MgHgZn3S5 [R3m, #160]
functional: PET-MAD-S 1.6 (machine-learned potential)
enthalpy of formation: -0.97 eV atom⁻¹

BaCaMg2In2 [P-3m1, #164]
functional: hybrid DFT (HSE06)
enthalpy of formation: -0.37 eV atom⁻¹

La3AlO [P4/mmm, #123]
functional: LAK
enthalpy of formation: -1.34 eV atom⁻¹

Mo4WRu3 [I4/mmm, #139]
functional: WC
remark: doubtful: it includes the strain energy of another functional's geometry
enthalpy of formation: 0.24 eV atom⁻¹

YTaN2O [Ima2, #46]
functional: optB86b-vdW
remark: doubtful: it includes the strain energy of another functional's geometry
enthalpy of formation: -2.14 eV atom⁻¹

RhPt4Au4 [I4/mmm, #139]
functional: DFT-LDA
remark: doubtful: it includes the strain energy of another functional's geometry
enthalpy of formation: 0.10 eV atom⁻¹

In3GaN2As2 [Cm, #8]
functional: DFT (PBEsol)
enthalpy of formation: -0.03 eV atom⁻¹

Mg2ZrZn6 [P6/mmm]
functional: BEEF-vdW
enthalpy of formation: -0.16 eV atom⁻¹

Sr2PtGe [Amm2, #38]
functional: OFR2
remark: doubtful: it includes the strain energy of another functional's geometry
enthalpy of formation: -0.75 eV atom⁻¹

CsAuHgTe2 [Cmme, #67]
functional: r2SCAN+rVV10
enthalpy of formation: -0.54 eV atom⁻¹

Sc3AlO [Pmmm, #47]
functional: DFT (PBEsol)
enthalpy of formation: -1.44 eV atom⁻¹

TiIrPtAu [Pmmm]
functional: optB88-vdW
enthalpy of formation: -0.54 eV atom⁻¹

Zr3ScAg4 [I4mm, #107]
functional: rev-vdW-DF2
remark: doubtful: it includes the strain energy of another functional's geometry
enthalpy of formation: -0.17 eV atom⁻¹

BaZnGa3 [I4mm, #107]
functional: hybrid DFT (HSE06)
enthalpy of formation: -0.42 eV atom⁻¹

KCa2TaO5 [Immm, #71]
functional: DFT (r2SCAN)
enthalpy of formation: -3.05 eV atom⁻¹

Zn2SnSe4 [P-42m, #111]
functional: DFT (PBEsol)
enthalpy of formation: -0.50 eV atom⁻¹

C5Si3 [Cm, #8]
functional: MS0
remark: doubtful: it includes the strain energy of another functional's geometry
enthalpy of formation: 0.15 eV atom⁻¹

Ag2ZnPbTe4 [I-4, #82]
functional: DFT (r2SCAN)
enthalpy of formation: -0.23 eV atom⁻¹

HfSiC2 [R3m, #160]
functional: DFT (PBEsol)
enthalpy of formation: -0.03 eV atom⁻¹

RuCu3 [Pmmm]
functional: DFT-LDA
enthalpy of formation: 0.25 eV atom⁻¹

TiRuAgPt [Pmmm, #47]
functional: MACE-MPA-0 (machine-learned potential)
enthalpy of formation: -0.29 eV atom⁻¹

La2BiSb [P4/mmm, #123]
functional: DFT (r2SCAN)
enthalpy of formation: -1.42 eV atom⁻¹

Ga4GeSb2Te [I-42m, #121]
functional: hybrid DFT (HSE06)
enthalpy of formation: -0.25 eV atom⁻¹

Mg2PbSiPAs3 [P1, #1]
functional: SevenNet-0 (machine-learned potential)
enthalpy of formation: -0.21 eV atom⁻¹